Calculated properties

Within GGA-PBEsol, hexagonal CrMo<sub>2</sub>N (No. 194) is found to have a formation energy of 0.05 eV atom⁻¹.
Within LDA, trigonal Zr<sub>3</sub>TiC<sub>2</sub>Sn<sub>2</sub> (No. 156) is found to have a DOS near E<sub>F</sub> (about ±0.2 eV) of 0.433 states/eV per atom.
Within AM05, tetragonal Au<sub>6</sub>NiPd (No. 139) (ε<sub>biax</sub> = +2% in the (001) plane) is found to have a DOS near E<sub>F</sub> (about ±0.2 eV) of 0.456 states/eV per atom.
Within GGA-PBEsol, BAl4As4Sb (I-4m2) is found to have a Voigt–Reuss–Hill shear modulus of 40.23 GPa, a polycrystalline Young's modulus (Hill) of 102.2 GPa, a C<sub>11</sub> of 132.5 GPa, a C<sub>12</sub> of 30.43 GPa and a C<sub>13</sub> of 54.71 GPa.
Within MGGAC, tetragonal Ga<sub>5</sub>FeNi<sub>4</sub> (No. 123) (cell parameters taken from Ru<sub>4</sub>FeGa<sub>5</sub>) is found to have a DOS near E<sub>F</sub> (about ±0.2 eV) of 0.500 states/eV per atom.
monoclinic Cu<sub>2</sub>AgFrS<sub>2</sub> (No. 15) (atomic ordering with P-1 symmetry) was studied in GGA-PBEsol, where its atomic volume equals 28.4 A^3/atom.
rhombohedral TaSi<sub>7</sub>C<sub>3</sub>Ge<sub>5</sub> (No. 160) was studied in GGA-PBEsol, where its calculated bandgap equals 0.00 eV.
Within PET-OMat-S (machine-learned potential), cubic MgAu<sub>2</sub>Gd (No. 225) is found to have a formation energy of -0.78 eV atom⁻¹.
orthorhombic Pb<sub>2</sub>Sn<sub>2</sub>SeTe<sub>3</sub> (No. 65) (at a pressure of 1 GPa) was studied in HSE06, where its atomic volume equals 31.4 A^3/atom.
orthorhombic Bi<sub>2</sub>TeO<sub>6</sub> (No. 64) was studied in MACE-MPA-0 (machine-learned potential), where its atomic volume equals 14.2 A^3/atom.
When unstrained SnO2 (P42/mnm) is measured, the electron mass is 0.3 m_e (density-of-states). cassiterite (SnO<sub>2</sub>) (ε<sub>biax</sub> = +3% in the (100) plane, all other strains zero) was studied in r2SCAN+rVV10, where its electron effective mass m* equals 0.18 m_0.
rhombohedral Sn<sub>3</sub>GeSe<sub>4</sub> (No. 160) (+1% [0001] uniaxial strain) was studied in LDA, where its atomic volume equals 25.2 A^3/atom.